Calculated properties

According to r2SCAN molecular dynamics, the recoil ejection of HfF4 from the surface of reconstructed, initially unterminated m-HfO$_{2}$(001) with 2 F substituting for each O (5.7 per nm²) (E$_{kick}$ = 11.91 eV away from the surface along its normal, on HfF$_{4}$ as a whole incl. bridging ligands, single run, 3 Hf-O and 3 F-Hf anchoring bonds, Hf 1.69 Å below the topmost atom, 1.06 nm² cell, 0 K) (remark: may be off, as the trajectory didn't conserve energy well) has a magnetic moment within the HfF4's atomic spheres (at 209.25 fs) of 0.00 μB.